Computed values

Ag3PO4 in P-43n | GW (G₀W₀@r2SCAN) | quasi-particle pole strength at the valence band top: 0.76 | quasiparticle residue at the bottom of the conduction band: 0.82
Au$_2$Mg in C2/m, monoclinic | DFT-r2SCAN | V/N: 17.4 Å³ per atom
ScHfRh2 in P4/mmm | DFT-r2SCAN | Re(ε) at 633 nm: -3.1 | absorptive part ε$_2$ of the complex permittivity for 633 nm light: 10
Ag$_2$LaSbSe$_4$ in Imma, orthorhombic | r2SCAN+rVV10 | calculated direct gap E$_g$,dir with spin-orbit coupling included: 0.80 eV
Sc$_4$Y$_3$S$_8$ in C2/m, monoclinic | DFT-r2SCAN | interband ε$_2$ at 0.5 eV: 13 | interband ε$_2$ at 0.75 eV: 9.0 | interband ε$_2$ at 1 eV: 3.8 | interband ε$_2$ at 1.25 eV: 2.1 | interband ε$_2$ at 1.5 eV: 1.6 | interband ε$_2$ at 2 eV: 1.3
PtK$_2$O$_2$ in Cmc2$_1$, orthorhombic | r2SCAN shifted to the HSE06 gap | refractive index along the a axis at 589 nm: 2.16 | RI at 589 nm (along b): 1.97 | n$_c$(589 nm): 1.95
ScAgAl2 in Pnma | DFT-r2SCAN | plasmonic FOM (−Re ε/Im ε) at 633 nm: 0.00 | percentage of solar radiation absorbed by an opaque slab: 40 % | luminous transmittance of a 10 nm thick film: 16 % | width of the hyperbolic frequency range: 0.00 eV | mean ε2 over 800–2500 nm (interband only, no Drude term): 40
SrY4Si3O13 in P63 | DFT-r2SCAN | formation energy from the elements: -3.57 eV/atom
SnNi$_9$Sc$_2$ in P4/mmm, tetragonal | DFT-r2SCAN | density of states at the Fermi level: 0.72 per eV per atom
La4Co3MnO12 in P-1 | r2SCAN+U | shear modulus of elasticity: 74.2 GPa | elastic modulus: 193 GPa | Poisson's ratio (μ): 0.30 | density: 6.94 g/cm^3 | bulk modulus (K): 161 GPa | A$_U$: 0.08
AlMn$_5$Cr$_4$ in P4/mmm, tetragonal | DFT-r2SCAN | R(450 nm): 43 % | R(550 nm): 42 % | R(633 nm): 42 % | R(650 nm): 42 %
CaC$_2$ in Immm, orthorhombic | DFT-r2SCAN | electron density-of-states effective mass: 0.71 m_0 | effective density of states in the conduction band at 300 K: 1.5e+19 per cm³ | energy of the next conduction band above the lowest one: 1.28 eV | hole effective mass m$_h$*: 1.2 m_0 | density of states effective mass of holes: 2.4 m_0 | effective density of states in the valence band at 300 K: 9.6e+19 per cm³